r2SCAN+rVV10 run on SrHfO3 perovskite with combined La_Sr and K_Sr substitution (1 and 1 per 8 f.u.), lowest-energy configuration found, zero stress, space group Pm (remark: not checked against measurements) finished: mean Hf–X distance (X = bonded atom) = 2.077 Å, shortest Hf–ligand distance = 2.045 Å, effective coordination number (ECN) of hafnium = 6, maximum deviation of hafnium from its ideal crystallographic position = 0.04 Å, maximum deviation of oxygen from its ideal crystallographic position = 0.50 Å